Ba3Sr3SnPb2Ge3 (space group C2); TM (remark: doubtful: it includes the strain energy of another functional's geometry); enthalpy of mixing ΔH_mix from the Amm2 end members BaSrSnGe and BaSrPbGe: 0.541 meV per atom
Ba3Sr3Sn2PbGe3 (space group No. 5); HSE (remark: doubtful: it includes the strain energy of another functional's geometry); enthalpy of mixing ΔH_mix from the Amm2 end members BaSrSnGe and BaSrPbGe: 0.264 meV per atom